Calculated properties

crystal, space group, method, result
Sr2GdBiO6, P21/c, r2SCAN, number of electrons in occupied 5d states per Gd atom 1.3; band center ε_5d − E_VBM of occupied Gd states -2.11 eV; number of electrons in occupied 4f states per Gd atom 7.1; band center ε_4f − E_VBM of occupied Gd states -1.80 eV; number of electrons in occupied 6s states per Bi atom 1.0; band center ε_6s − E_VBM of occupied Bi states -8.19 eV
Y2RuZn2 intermetallic, Immm, r2SCAN, number of electrons in occupied 4d states per Y atom 2.3; centre of gravity of the occupied Y 4d states with respect to the Fermi energy -1.82 eV; number of electrons in occupied 4d states per Ru atom 7.7; centre of gravity of the occupied Ru 4d states with respect to the Fermi energy -1.72 eV; number of electrons in occupied 3d states per Zn atom 9.9; centre of gravity of the occupied Zn 3d states with respect to the Fermi energy -7.32 eV
Ta6FeIn intermetallic, Pm-3, r2SCAN, number of electrons in occupied 5d states per Ta atom 4.1; centre of gravity of the occupied Ta 5d states with respect to the Fermi energy -2.09 eV; number of electrons in occupied 3d states per Fe atom 6.6; centre of gravity of the occupied Fe 3d states with respect to the Fermi energy -2.51 eV; number of electrons in occupied 5s states per In atom 1.0; centre of gravity of the occupied In 5s states with respect to the Fermi energy -7.19 eV
dihafnium silicide, I4/mcm, r2SCAN, number of electrons in occupied 5d states per Hf atom 3.1; centre of gravity of the occupied Hf 5d states with respect to the Fermi energy -1.71 eV; number of electrons in occupied 3p states per Si atom 3.0; centre of gravity of the occupied Si 3p states with respect to the Fermi energy -3.31 eV
Pb2Cu3B4O11, P2/c, r2SCAN+U, number of electrons in occupied 6s states per Pb atom 1.8; band center ε_6s − E_VBM of occupied Pb states -5.93 eV; number of electrons in occupied 6p states per Pb atom 1.0; band center ε_6p − E_VBM of occupied Pb states -3.21 eV; number of electrons in occupied 3d states per Cu atom 9.2; band center ε_3d − E_VBM of occupied Cu states -3.52 eV
CeAg3Br2Cl6, C2/m, r2SCAN+rVV10, number of electrons in occupied 4d states per Ag atom 9.8; centre of gravity of the occupied Ag 4d states with respect to the Fermi energy -2.71 eV; number of electrons in occupied 5d states per Ce atom 1.9; number of electrons in occupied 4f states per Ce atom 1.0; centre of gravity of the occupied Ce 4f states with respect to the Fermi energy -1.80 eV; number of electrons in occupied 4p states per Br atom 5.4
K2MgHfTe4, P2/m, r2SCAN+rVV10, number of electrons in occupied 3p states per K atom 6.0; band center ε_3p − E_VBM of occupied K states -14.19 eV; number of electrons in occupied 5d states per Hf atom 2.6; number of electrons in occupied 5s states per Te atom 1.8; band center ε_5s − E_VBM of occupied Te states -10.52 eV; number of electrons in occupied 5p states per Te atom 4.9
YPt3Al9 intermetallic, R32, r2SCAN, number of electrons in occupied 4d states per Y atom 2.4; centre of gravity of the occupied Y 4d states with respect to the Fermi energy -2.51 eV; number of electrons in occupied 5d states per Pt atom 9.0; centre of gravity of the occupied Pt 5d states with respect to the Fermi energy -4.86 eV; number of electrons in occupied 3p states per Al atom 2.2; centre of gravity of the occupied Al 3p states with respect to the Fermi energy -3.87 eV
Ba3RhSn3 intermetallic, C2/m, r2SCAN, number of electrons in occupied 5p states per Sn atom 3.4; centre of gravity of the occupied Sn 5p states with respect to the Fermi energy -1.79 eV
Fe4Rh2Ir3, C2/m, r2SCAN, number of electrons in occupied 3d states per Fe atom 6.5; centre of gravity of the occupied Fe 3d states with respect to the Fermi energy -3.46 eV; number of electrons in occupied 4d states per Rh atom 8.3; centre of gravity of the occupied Rh 4d states with respect to the Fermi energy -2.99 eV; number of electrons in occupied 5d states per Ir atom 8.0; centre of gravity of the occupied Ir 5d states with respect to the Fermi energy -3.40 eV
nickel iron telluride Ni2FeTe3, P2_1/m, r2SCAN+rVV10, number of electrons in occupied 5p states per Te atom 4.3; centre of gravity of the occupied Te 5p states with respect to the Fermi energy -3.62 eV
lanthanum platinum silicide La3Pt4Si4, Immm, r2SCAN, number of electrons in occupied 3p states per Si atom 2.9; centre of gravity of the occupied Si 3p states with respect to the Fermi energy -3.38 eV